Calculated properties

* Sc2CuAlO5 (P3m1): MS2 calculated band-gap energy 0.16 eV
* C1 S2 (R-3c, No. 167): TASK calculated band-gap energy 4.07 eV